When polar Pca2₁ ZrO2 containing Ca on 3.12% of cation sites together with compensating O-site vacancies on 1.56% of O sites ((001) epitaxial film, biaxial strain of 0%, alloy modelled by one Zr31CaO63 SQS, spatially uniform switching where the spacer layers turn polar and the polar layers turn into spacers) is calculated with LDA (remark: not checked against measurements), the ΔEsw (switching barrier) is 40.5 meV per formula unit, the total energy change on polarization reversal with the dopant configuration frozen is 20.0 meV per formula unit and the Psp (half the switching charge along c) is 51.6 μC cm⁻².